formula, system, functional, result
"layered hexagonal AlN co-doped with 8.33 cat% Zn and 4.17 cat% Ta, held flat", "unstressed, disorder represented by a single Al42Zn4Ta2N48 quasirandom cell", r²SCAN+rVV10, effective coordination number around Al 4.6; average bond length of Al 1.946 Å; effective coordination number around Zn 4.6; average bond length of Zn 2.067 Å; effective coordination number around Ta 4.7; average bond length of Ta 1.991 Å
La-doped wurtzite Al0.75Sc0.25N with La on 8.33% of cation sites, "(0001) thin film under +1% biaxial strain, one quasirandom Al32Sc12La4N48 supercell", r²SCAN+rVV10, effective coordination number around Al 3.9; average bond length of Al 1.920 Å; effective coordination number around La 4.1; average bond length of La 2.336 Å; effective coordination number around Sc 4.0; average bond length of Sc 2.103 Å
"La-doped layered hexagonal Al0.83Sc0.17N (12.5% of cation sites, layers held flat)", "unstressed, disorder represented by a single Al34Sc8La6N48 quasirandom cell", r²SCAN+rVV10, effective coordination number around Al 4.3; average bond length of Al 1.968 Å; effective coordination number around La 4.8; average bond length of La 2.363 Å; effective coordination number around Sc 4.7; average bond length of Sc 2.119 Å
"Sc-doped layered hexagonal AlN (33.3% of cation sites, layers held flat)", "in-plane lattice fixed to that of wurtzite (0001) at -1% biaxial strain, one Al32Sc16N48 special quasirandom structure", r²SCAN+rVV10, effective coordination number around Al 3.4; average bond length of Al 1.833 Å; effective coordination number around Sc 4.2; average bond length of Sc 2.025 Å; effective coordination number around N 3.4; average bond length of N 1.881 Å